Computed values

rVV10 predicts that Zr3TaSe8 (C2/m) has an atomic volume of 25.1 Å³ per atom.

optB86b-vdW predicts that B₂C₂Y (I4/mcm) has a calculated electronic band gap of 0.00 eV. Measurements on B2C2Y (phase not stated) find a band gap of 0 eV (a metal, no gap).